According to DFT (LDA), zirconium ruthenium niobium nitride (ZrRu2Nb2N5) in Imm2, #44 (remark: doubtful: it includes the strain energy of another functional's geometry) has an E_f of -1.11 eV atom⁻¹.
According to DFT-PBE, sodium cobalt palladium silicide (NaCoPd2Si2) in Imm2, #44 has an E_f of -0.49 eV atom⁻¹.
At the DFT (LDA) level, CoNi2Cu intermetallic in P2/m, #10 shows an E_f of 0.08 eV atom⁻¹.
At the PBEsol+D3 level, potassium bisulfide in P2_1/m, #11 shows an E_f of -0.96 eV atom⁻¹. When KHS (R-3m) is measured, the formation enthalpy is -264.3 kJ/mol (298.15 K).
According to DFT-PBEsol, ZrGeO4 in I-4m2 has an E_f of -2.55 eV atom⁻¹.
According to DFT-PBE, AlB2-type titanium diboride has an E_f of -1.06 eV atom⁻¹. When it is measured, the formation enthalpy is -323.8 kJ/mol (298 K).
At the DFT (r2SCAN) level, TaRuCN in P3m1, #156 shows an E_f of -0.21 eV atom⁻¹.
According to DFT (LDA), Ge3Si3P8 in P-6, #174 (remark: doubtful: it includes the strain energy of another functional's geometry) has an E_f of 0.18 eV atom⁻¹.
According to DFT (LDA), zirconium cobalt germanide (Zr4Co7Ge6) in Im-3m, #229 has an E_f of -0.73 eV atom⁻¹.
At the DFT-PBE level, RuNiCuAl2 in I4mm shows an E_f of -0.29 eV atom⁻¹.
According to DFT (r2SCAN), indium gold oxide (InAu3O2) in Pmma, #51 (remark: doubtful) has an E_f of -0.16 eV atom⁻¹.
At the DFT-PBE level, Ga2Al2PAs3 in Cm, #8 shows an E_f of -0.43 eV atom⁻¹.
According to rev-vdW-DF2, GeSn4C5 in R3m, #160 has an E_f of 0.95 eV atom⁻¹.
At the DFT (LDA) level, lanthanum silver zirconium oxide (La2Ag2Zr3O10) in I4/mmm, #139 shows an E_f of -3.01 eV atom⁻¹.
According to PET-OMat-S (machine-learned potential), a two-dimensional structure of SnGeSb4Se4Te4 has an E_f of -0.18 eV atom⁻¹.
According to PW91, GeSiO4 in C222_1, #20 (remark: doubtful: it includes the strain energy of another functional's geometry) has an E_f of -2.17 eV atom⁻¹.
At the AM05 level, barium phosphide (Ba3P) in P6_3/mcm, #193 shows an E_f of -0.51 eV atom⁻¹.
At the DFT-PBEsol level, niobium zirconium oxide (NbZr2O6) in I4/mmm, #139 shows an E_f of -3.13 eV atom⁻¹.
At the PBE+U level, sodium thallium cobalt oxide (Na3Tl3CoO4) in P6_3mc, #186 shows an E_f of -0.99 eV atom⁻¹.
At the DFT-PBE level, SrCaZn4Bi4 in P2/m (remark: doubtful: it includes the strain energy of another functional's geometry) shows an E_f of -0.26 eV atom⁻¹.
According to DFT-PBE, In3PAsSb in Cm has an E_f of -0.17 eV atom⁻¹.
At the DFT-PBEsol level, BeSnCTe in I2_12_12_1, #24 shows an E_f of 0.48 eV atom⁻¹.
According to PET-MAD-S 1.6 (machine-learned potential), rubidium gold sulfide (RbAu3S2) in C2/m, #12 has an E_f of -0.41 eV atom⁻¹.
At the DFT (LDA) level, titanium tantalum niobium nitride (TiTaNbN3) in C2/c, #15 shows an E_f of -1.90 eV atom⁻¹.